Calculated properties

* polar Pca2_1 Hf0.5Zr0.5O2(001) slab between the (110) faces of two molybdenum electrodes shorted together, 8 cation planes thick, ordered alloy, bcc Mo strained to fit the film, abrupt single-domain model, polarization counted from cubic fluorite, with Ti in place of all the outermost cations at its top interface, polarized away from the top interface: TASK on r2SCAN+rVV10 geometries (remark: not checked against measurements) shift of the top interface's electron barrier from the stoichiometric interface's -0.35 eV
* TiN/Al0.67Sc0.33N/TiN stack in short circuit ((0001)-oriented wurtzite film, Ti-terminated (111) electrodes), 8 cation planes thick, ordered alloy with zigzag chains of the rarer cation, rock-salt TiN strained to fit the film, abrupt single-domain model, with 2/3 N added for each outermost cation at its top interface, polarized away from the top interface: PBEsol on r2SCAN+rVV10 geometries (remark: not checked against measurements; the electrode is strained by up to 5.6%; an electrode reconstructed) shift of the top interface's electron barrier from the stoichiometric interface's 1.05 eV
* a shorted capacitor of tetragonal (P4mm) PbTiO3 (001) between SrO-ended SrRuO3(001) electrodes, 17 cation planes thick, ending in TiO2, cubic perovskite SrRuO3 strained to fit the film, abrupt single-domain model, with Zr in place of all the outermost cations at its top interface, polarized toward the top interface: RPBE on r2SCAN+rVV10 geometries (remark: not checked against measurements; sensitive to spin; a band edge is near the Fermi level in r2SCAN+rVV10, so carriers may spill into the film; sensitive to spin in the reference capacitor; carriers spilled into the film in r2SCAN+rVV10, so barriers and fields reflect a pinned band edge, not the interface in the reference capacitor) shift of the top interface's electron barrier from the stoichiometric interface's 0.18 eV
* a shorted capacitor of wurtzite Al0.67Sc0.33N (0001) between Al(111) electrodes, 8 cation planes thick, ordered alloy with zigzag chains of the rarer cation, fcc Al strained to fit the film, abrupt single-domain model, with 1/3 F added for each outermost cation at its top interface, polarized away from the top interface: LDA on r2SCAN+rVV10 geometries (remark: not checked against measurements; an electrode reconstructed; an electrode reconstructed in the reference capacitor) shift of the top interface's electron barrier from the stoichiometric interface's 0.61 eV
* tetragonal (P4mm) BaTiO3(001) sandwiched between RuO2-terminated SrRuO3(001) electrodes under short-circuit conditions, 17 cation planes thick, ending in BaO, cubic perovskite SrRuO3 strained to fit the film, abrupt single-domain model, with Ca in place of all the outermost cations at its top interface, polarized away from the top interface: r2SCAN+rVV10 (remark: not checked against measurements; sensitive to spin; a band edge is near the Fermi level in r2SCAN+rVV10, so carriers may spill into the film; sensitive to spin in the reference capacitor) shift of the top interface's electron barrier from the stoichiometric interface's -0.01 eV
* parallel-plate capacitor of wurtzite-type Al0.67Sc0.33N(0001) with both Pt(111) plates grounded, 8 cation planes thick, ordered alloy with zigzag chains of the rarer cation, fcc Pt strained to fit the film, abrupt single-domain model, with Al in place of all the outermost cations at its top interface, polarized away from the top interface: PBEsol on r2SCAN+rVV10 geometries (remark: not checked against measurements) shift of the top interface's electron barrier from the stoichiometric interface's 0.08 eV
* MFM capacitor at V = 0 (film: Pca21 Hf0.5Zr0.5O2 (001), both electrodes: TiN (111) with Ti termination), 8 cation planes thick, ordered alloy, rock-salt TiN strained to fit the film, abrupt single-domain model, polarization counted from cubic fluorite, with Ti in place of all the outermost cations at its top interface, polarized toward the top interface: TASK on r2SCAN+rVV10 geometries (remark: not checked against measurements; sensitive to spin; the film became distorted at an interface; the reference film became distorted at an interface) shift of the top interface's electron barrier from the stoichiometric interface's 0.05 eV
* polar Pca2_1 Hf0.5Zr0.5O2(111) slab between the (0001) faces of two ruthenium electrodes shorted together, 6 cation planes thick, ordered alloy, hcp Ru strained to fit the film, abrupt single-domain model, polarization counted from cubic fluorite, with Ta in place of all the outermost cations and 1/2 O added for each outermost cation at its top interface, polarized toward the top interface: LDA on r2SCAN+rVV10 geometries (remark: not checked against measurements; the film became distorted at an interface) shift of the top interface's electron barrier from the stoichiometric interface's -0.61 eV
* polar Pca2_1 Hf0.5Zr0.5O2(001) slab between the (110) faces of two tungsten electrodes shorted together, 8 cation planes thick, ordered alloy, bcc W strained to fit the film, abrupt single-domain model, polarization counted from cubic fluorite, with Y in place of all the outermost cations and 1/2 O removed for each outermost cation at its top interface, polarized toward the top interface: RPBE on r2SCAN+rVV10 geometries (remark: not checked against measurements) shift of the top interface's electron barrier from the stoichiometric interface's -0.78 eV
* MFM capacitor at 0 V (ferroelectric: tetragonal P4mm PbTiO3 (001), both electrodes: Pt (001)), 17 cation planes thick, ending in TiO2, fcc Pt strained to fit the film, abrupt single-domain model, with Hf in place of all the outermost cations at its top interface, polarized away from the top interface: PBEsol on r2SCAN+rVV10 geometries (remark: not checked against measurements) shift of the top interface's electron barrier from the stoichiometric interface's -0.21 eV